Within DFT-HSE06, In1 La1 O4 Rb1 Tl1 (P2/m, No. 10) is found to have a cell length a of 6.112 Å, a b lattice parameter of 3.556 Å, a c lattice constant of 6.773 Å, a density of 7.189 g/cm3, a mean nearest-neighbour distance of 2.438 Å and an average distance between Rb and its 6 nearest neighbours of 2.862 Å.
Within r²SCAN+SOC, In1 Mg8 (I4/mmm, No. 139) is found to have a density of states within about 0.4 eV of the Fermi energy of 0.369 states/eV per atom.